Computed values

[r2SCAN meta-GGA] CdGa4Sb4Se (R3m), -1.6% biaxial strain parallel to (0001): energy relative to the unstrained cell = 5.902 meV/atom, mean in-plane stress, positive in tension = -1.997 GPa
[rev-vdW-DF2] Mo2ReS4Se2 (Cm), -0.75% biaxial strain in the (001) plane: energy relative to the unstrained cell = 0.834 meV/atom, mean in-plane stress, positive in tension = -0.866 GPa
[PBEsol+D3(BJ)] Sn2GeSe6, sheet, -1% biaxial strain in its plane: energy relative to the unstrained cell = 2.411 meV/atom, mean in-plane stress, positive in tension = -0.970 N/m
[r2SCAN meta-GGA] In3Ga4SbAs6 (R3m), +2% biaxial strain parallel to (0001): energy relative to the unstrained cell = 8.122 meV/atom, mean in-plane stress, positive in tension = 2.473 GPa
[PET-OMAD-S (machine-learned potential)] VCuAl (P4/nmm), -0.5% biaxial strain parallel to (100): energy relative to the unstrained cell = 0.285 meV/atom, mean in-plane stress, positive in tension = -0.665 GPa
[MACE-MPA-0 (machine-learned potential)] MnCo2InN (P4/mmm), +1.6% uniaxial strain parallel to [001]: energy relative to the unstrained cell = 2.313 meV/atom, uniaxial stress, positive in tension = 4.005 GPa
[EAM (force field)] Ag9Cu (P4/m), -3% biaxial strain parallel to (100): energy relative to the unstrained cell = 11.58 meV/atom, mean in-plane stress, positive in tension = -3.910 GPa
[rev-vdW-DF2] In6TeSe2S3 (P3m1), -3% uniaxial strain along [11-20], other dimensions held: energy relative to the unstrained cell = 5.737 meV/atom, uniaxial stress, positive in tension = -2.111 GPa
[r2SCAN+D3(BJ)] InN, +3% shear, axes [11-20] and [1-100]: energy relative to the unstrained cell = 2.435 meV/atom, shear stress = 1.677 GPa
[r2SCAN meta-GGA] Sn4GeTe5 (I4/mmm), +3% uniaxial strain along [001], other dimensions held: energy relative to the unstrained cell = 9.098 meV/atom, uniaxial stress, positive in tension = 2.796 GPa
[PET-OMAD-S+D3(BJ) (machine-learned potential)] gamma-InSe (R3m), -1% uniaxial strain parallel to [1-100]: energy relative to the unstrained cell = 0.513 meV/atom, uniaxial stress, positive in tension = -0.602 GPa
[rigid-ion Morse (force field)] α-PbO2-type SnO2, ε = +2.4% along [001], all other strain components zero: energy relative to the unstrained cell = 7.650 meV/atom, uniaxial stress, positive in tension = 8.464 GPa
[BEEF-vdW] Cs2YScSe4 (P-3m1), +3.6% biaxial strain in the (11-20) plane: energy relative to the unstrained cell = 17.32 meV/atom, mean in-plane stress, positive in tension = 2.340 GPa
[SCAN+rVV10] beta-PbO2 (P42/mnm), +1% biaxial strain in the (110) plane, other dimensions held: energy relative to the unstrained cell = 2.514 meV/atom, mean in-plane stress, positive in tension = 3.991 GPa
[PET-OMat-S (machine-learned potential)] AlAs, -3% biaxial strain in (001), no Poisson relaxation: energy relative to the unstrained cell = 21.63 meV/atom, mean in-plane stress, positive in tension = -5.192 GPa
[PET-OMAD-S (machine-learned potential)] InGaBi2 (I-42d), +3.6% biaxial strain in the (001) plane: energy relative to the unstrained cell = 11.15 meV/atom, mean in-plane stress, positive in tension = 1.357 GPa